Calculated properties

Task: estimate the r2SCAN on r2SCAN+rVV10 geometries result for a surface Ru atom (bonded to H and 9 Ru, and to Si of the adsorbate; 0.1 Å above the adsorbate-free surface's top heavy atom; one of 2 alike) beside the adsorbed product of the step SiH3(NiPr2) → SiH3* + NiPr2* on clean (0001) surface of ruthenium (areal coverage of 0.99 per square nanometer) (remark: the product may have lower forms).
Answer: Ru Bader charge (ground state) -0.08 e and QTAIM charge of Ru in the presence of the core hole, including the hole's charge -0.36 e